First-principles data

| Formula | System | Functional | Ge-Te distance (bond to the leaving group) [Å] | Magnitude of the imaginary frequency [cm-1] |
|---|---|---|---|---|
| second transition state in the aqueous oxidation of the Ge-Te bond of GeH2(OH)-TeGeH3 (a cluster model of GeTe) by H2O2 | 3 further explicit waters, etchant at 1 mol/L, multistep oxidation; at this point: 2 H transfers | B3LYP-D4/C-PCM | 2.685 | 926 |